{"formula": "Ag2NiTeO6", "sg": "P-1", "xc": "r²SCAN+U", "band-gap shift per unit pressure [meV/GPa]": -4.0, "calculated bandgap volume deformation potential αV [eV]": 0.34, "logarithmic volume derivative of the magnetic moment": 0.14, "bulk modulus −V(∂P/∂V) [GPa]": 86.0}
{"formula": "Re3Se4Cl", "sg": "No. 2", "xc": "r²SCAN+rVV10", "K/G": 1.62, "speed of sound (longitudinal) [km s⁻¹]": 2.80, "transverse elastic wave velocity vt [km s⁻¹]": 1.63, "mean sound speed [km s⁻¹]": 1.81, "θ_Debye [K]": 191, "minimum lattice contribution to the thermal conductivity [W/m-K]": 0.43}
{"formula": "C15H18ClF2NO", "sg": "No. 5", "xc": "r²SCAN+rVV10", "mean atomic volume [A^3/atom]": 8.6}
{"formula": "BiMnRhO6", "sg": "No. 102", "xc": "HSE06", "calculated Eg [eV]": 0.50}
{"formula": "Rb2UBr5F", "sg": "No. 8", "xc": "r²SCAN+U", "effective mass of electrons [m0]": 16.00}
{"formula": "ScHfAu2Ga2", "sg": "No. 187", "xc": "r2SCAN", "Sc 3d electron count per atom (filled states)": 1.8, "normalized first moment of the occupied Sc 3d projected density of states about EF [eV]": -2.22, "Hf 5d electron count per atom (filled states)": 3.1, "normalized first moment of the occupied Hf 5d projected density of states about EF [eV]": -2.65, "Au 5d electron count per atom (filled states)": 9.5, "normalized first moment of the occupied Au 5d projected density of states about EF [eV]": -5.48}
{"formula": "MnPt2", "sg": "Cmcm", "xc": "r2SCAN", "reflectance trough wavelength [nm]": 390, "minimum reflectance of the dip [%]": 55}
{"formula": "MgNbZnIn", "sg": "No. 47", "xc": "r2SCAN", "shortest Mg–Zn bond length [Å]": 2.92, "shortest Nb–In bond length [Å]": 2.92}